{"compound": "(110)-oriented MnCoCuAl surface", "space_group": "P4mm", "system": "6.3 Å film", "method": "GGA-PBE", "remark": "not the ground state", "mean distance to the closest neighbouring atom [Å]": 2.473, "z_max − z_min of the slab's atomic positions [Å]": 4.378, "minimum distance between any two atoms [Å]": 2.392}
{"compound": "(110)-oriented chalcopyrite magnesium silicon diphosphide surface", "system": "16.2 Å film", "method": "GGA-PBEsol", "mean distance to the closest neighbouring atom [Å]": 2.299, "z_max − z_min of the slab's atomic positions [Å]": 15.01, "minimum distance between any two atoms [Å]": 2.126}
{"compound": "Ta", "space_group": "Im-3m", "system": "(111) surface, 13.3 Å film", "method": "GGA-PBEsol", "mean distance to the closest neighbouring atom [Å]": 2.737, "z_max − z_min of the slab's atomic positions [Å]": 11.75, "minimum distance between any two atoms [Å]": 2.615}
{"compound": "(010)-oriented In2AlP2As surface", "space_group": "Imm2", "system": "12.4 Å film", "method": "GGA-PBE", "mean distance to the closest neighbouring atom [Å]": 2.459, "z_max − z_min of the slab's atomic positions [Å]": 10.59, "minimum distance between any two atoms [Å]": 2.375}